Simulation summary

When rhombohedral Cu₁₅La₂Pd₂ (space group R3̄m) is calculated with r2SCAN meta-GGA, the resistivity–mean free path product along the worst axis is 23.9 ×10⁻¹⁶ Ω m².

We ran r2SCAN meta-GGA on rhombohedral Ag₂Pd₇Sr₃ (space group R3̄m) and found that its resistivity–mean free path product along the worst axis is 34.9 ×10⁻¹⁶ Ω m².

We ran r2SCAN meta-GGA on tetragonal Ca₂P₂Rh₅Zn (space group P4/mbm) and found that its resistivity–mean free path product along the worst axis is 64.0 ×10⁻¹⁶ Ω m².

When BaRuSn4 (space group I4/mcm) is calculated with r2SCAN meta-GGA, the resistivity–mean free path product along the worst axis is 79.6 ×10⁻¹⁶ Ω m².